DFT results

BeGeN$_{2}$ (space group Pna2$_{1}$) by r2SCAN → magnetization M 0.00 μ_B/atom
film of MgF$_{2}$ (101) on La$_{4}$Ti$_{3}$O$_{12}$ (01$\bar{1}$2) by r2SCAN+rVV10 → work of separation 1.37 J/m^2, shortest film–substrate distance 1.97 Å, interface dipole 2.96 eV
film of MoSi$_{2}$ (001) on BeTe (100), coincidence cell 2 by r2SCAN+rVV10 (remark: this method failed a lab check: work of separation) → work of separation 1.15 J/m^2
Al$_{0.25}$Ga$_{0.75}$As/GaAs$_{0.625}$Sb$_{0.375}$ heterojunction on GaAs(001) by HSE06+SOC → conduction band offset ΔE$_{c}$ (positive if lower in Al$_{0.25}$Ga$_{0.75}$As) -0.0716 eV, valence band offset ΔE$_{v}$ (positive if lower in GaAs$_{0.625}$Sb$_{0.375}$) -0.693 eV, calculated energy gap of Al$_{0.25}$Ga$_{0.75}$As 1.62 eV, calculated energy gap of GaAs$_{0.625}$Sb$_{0.375}$ 0.859 eV
Mo (110)/polar orthorhombic hafnia-structured ZrO$_{2}$ (210) interface by r2SCAN+rVV10 (remark: this method failed a lab check: a work of adhesion's change between two substrates) → work of separation 1.72 J/m^2, adhesion work (no more than twice the surface energy of the metal) 1.72 J/m^2, equilibrium contact angle 119 °
Zr (0001)/Sr-terminated SrHfO$_{3}$ (101) interface by r2SCAN+rVV10 → interfacial separation 2.57 Å
In0.25Al0.75As0.5Sb0.5/In0.25Al0.75As0.6875Sb0.3125 on In0.25Al0.75As0.6875Sb0.3125(001) by HSE06+SOC → conduction band offset ΔE$_{c}$ (positive if lower in In$_{0.25}$Al$_{0.75}$As$_{0.5}$Sb$_{0.5}$) -0.111 eV, valence band offset ΔE$_{v}$ (positive if lower in In$_{0.25}$Al$_{0.75}$As$_{0.6875}$Sb$_{0.3125}$) 0.160 eV, calculated energy gap of In$_{0.25}$Al$_{0.75}$As$_{0.5}$Sb$_{0.5}$ 1.51 eV, calculated energy gap of In$_{0.25}$Al$_{0.75}$As$_{0.6875}$Sb$_{0.3125}$ 1.56 eV
film of InAs (110) on Y$_{3}$Al$_{5}$O$_{12}$ (110) by r2SCAN+rVV10 → shortest film–substrate distance 2.13 Å